[r2SCAN+SOC] CoScC2 [P4/nmm, no. 129] (remark: The undoped crystal's own electrons and holes change the coefficient by 10 μV/K or more up to 10²⁰ per cm³ at 300 K, up to 10²¹ at 600 K and up to 10²¹ at 900 K, and the second set's often at heavier doping and lower temperature too. Those values, of which some even have their sign reversed, hang on the overlap, and on giving electrons and holes the same relaxation time. r2SCAN can close a real gap): intrinsic a-axis conductivity per unit relaxation time (σa/τ) at T = 300 K = 130 ×10¹⁸ per Ω m s, intrinsic a-axis conductivity per unit relaxation time (σa/τ) at T = 600 K = 130 ×10¹⁸ per Ω m s, intrinsic a-axis conductivity per unit relaxation time (σa/τ) at T = 900 K = 140 ×10¹⁸ per Ω m s, ratio of c-axis electrical conductivity to relaxation time at 300 K without doping = 220 ×10¹⁸ per Ω m s, ratio of c-axis electrical conductivity to relaxation time at 600 K without doping = 220 ×10¹⁸ per Ω m s, ratio of c-axis electrical conductivity to relaxation time at 900 K without doping = 230 ×10¹⁸ per Ω m s